{"compound": "molybdenum", "space_group": "Im-3m", "system": "interstitial O paired with W substituting for Mo, cell with 108 lattice sites, defect–defect distance 3.54 Å, 2 bridging host atoms, O 6-fold coordinated to Mo", "method": "RPBE on rescaled r2SCAN geometries", "remark": "not checked against measurements", "binding energy (positive for attraction) [eV]": -0.017}
{"compound": "Ru", "space_group": "P63/mmc", "system": "F-S pair (F off-centre on a vacant Ru site and S on Ru's site), 96-site supercell, 2.53 Å apart, on lattice sites 2.71 Å apart, sharing no host neighbours, F beside 3 Ru", "method": "PBEsol on rescaled r2SCAN geometries", "remark": "the same calculation in r2SCAN missed its lab check on indium's pairs in Cu and Ag; may include binding to the vacancy beside F; the interaction reaches far, so further shells and periodic images may matter", "binding energy (positive for attraction) [eV]": 1.209}